First-principles data

Ir2Rh(110) slab (P4/mmm), 7.6 Å film by rev-vdW-DF2 => work function 5.73 eV
CaCu2In(001) slab (Pmma), 14.3 Å film by r²SCAN => work function 3.52 eV
TaZn3 (P63/mmc), (10-10) surface, 11.9 Å film by GGA-PBEsol => work function 4.47 eV
Rh3Ni(100) slab (I4/mmm), 5.6 Å film by optPBE-vdW => work function 5.15 eV
magnesium diboride (MgB2), slab cut parallel to the (10-11) plane, about 11 Å thick, with Sc for the outermost Mg by HSE => work function 3.74 eV
manganese(II) nitride (Mn3N2), slab cut parallel to the (101) plane, about 11 Å thick, with Cd for the outermost Mn by GGA-PBEsol (remark: doubtful) => work function 3.94 eV
Ag2Sn(100) slab (I4/mmm), 7.3 Å film by GGA-PBEsol => work function 4.34 eV
Nb2Ru3Al (P4/mmm), (101) surface, 11.7 Å film by r²SCAN => work function 3.54 eV
Ti2Sn (I4/mmm), (001) surface, 9.0 Å film by vdW-DF2 => work function 2.83 eV
Ba8Au2P(010) slab (C2/m), 9.9 Å film by r²SCAN+D3(BJ)-ATM => work function 2.18 eV
Rh2Co, slab cut parallel to the (0001) plane, about 13 Å thick ({111} on the underlying cubic axes), with Ru for the outermost Rh by GGA-PBEsol => work function 5.36 eV
RhCu5(010) slab (C2/m), 3.6 Å film by r²SCAN+SOC => work function 4.83 eV
Au4Al(010) slab (Cmmm), 19.5 Å film by r²SCAN => work function 5.00 eV
VCr3(110) slab (Cmcm), 9.3 Å film by SOGGA => work function 3.97 eV
Ta2Nb2CN3(11-20) slab (P-3m1), 6.1 Å film by r²SCAN => work function 3.76 eV
Cr2Al3 (P4132), (110) surface, 9.1 Å film by r²SCAN => work function 4.24 eV